| compound | space group | system | method | density of states within about 0.2 eV of the Fermi level [states/eV per atom] |
|---|---|---|---|---|
| monoclinic Ge2 Ni1 Pt1(010) surface | No. 11 | 5.4 Å thick | LDA | 0.518 |